First-principles data

crystal; symmetry; method; remark; alloy formation enthalpy from the C2/m parent compounds GaI2 and GaBr2 [meV atom⁻¹]
ordered GaI1.5Br0.5; C2; PBE0; doubtful: it includes the strain energy of another functional's geometry; 5.770